Simulation summary

According to HSE06, a fluorine-for-oxygen substitution adjacent to fluorine at an interstitial site (F(O)–Fᵢ) in bixbyite indium oxide (charge +1, spin 1/2, about C1 symmetry, nucleus: In with 5 O at 2.10 to 2.23 Å and 1 F at 2.16 Å, 2.23 Å from the atom with the most spin) (remark: the isotropic part lacks core polarization) has a Fermi contact hyperfine parameter a of ¹¹⁵In of -153 MHz and an anisotropic ¹¹⁵In hyperfine interaction constant b (A∥ = a + 2b) of 4.97 MHz. According to DD-PBE0 on HSE06 geometries, a zinc-on-gallium antisite adjacent to a zinc-on-gallium antisite (ZnGa–ZnGa) in IGZO [No. 10] (Ga and Zn ordered in rows, charge 0, spin 1, about C2h symmetry, nucleus: In with 6 O at 2.16 to 2.21 Å, 3.27 Å from the atom with the most spin, mean of 2 alike) (remark: the isotropic part lacks core polarization) has a Fermi contact hyperfine parameter a of ¹¹⁵In of -7.88 MHz and an anisotropic ¹¹⁵In hyperfine interaction constant b (A∥ = a + 2b) of -0.05 MHz.